Computed values

crystal	symmetry	case	theory	remark	result
(101̄0) Cu₂Al surface	#164	10.7 Å film	HSE	doubtful: it includes the strain energy of another functional's geometry	specific surface energy 1.69 J m⁻²
La₂PtPdAs₂	#187	-	MACE-MPA-0 (machine-learned potential)	-	volume per atom 22.9 Å3/atom
Ca₃ZrPd₄	#123	-	HISS	-	density of states N(E) averaged over approximately EF ± 0.4 eV 0.374 states/eV per atom
Sc2TeSe	R3m	-	HSE	-	density of states N(E) averaged over approximately EF ± 0.4 eV 0.308 states/eV per atom; G_VRH 47.94 GPa; aggregate Young's modulus Y (VRH) 120.1 GPa; elastic tensor component C11 133.2 GPa; elastic tensor component C12 42.21 GPa; elastic tensor component C13 58.48 GPa
Rb₃HCl₂	-	(112̄0) thin film, about 9 Å thick ({110} on the underlying cubic axes), with Cs for the outermost Rb	HSE	-	electron affinity (EA) 0.78 eV
BiInO3	Pnma	-	HSE	-	computed largest Eg near the Fermi energy 3.654 eV; computed energy of the lowest unoccupied state relative to the highest occupied state 3.654 eV
CaLaCuTe₃	#11	-	TM	doubtful: it includes the strain energy of another functional's geometry	ΔEf -1.20 eV per atom
(112̄0) TiNbMo₄Ru₂ surface	#166	4.4 Å film	HISS	-	computed bandgap 0.00 eV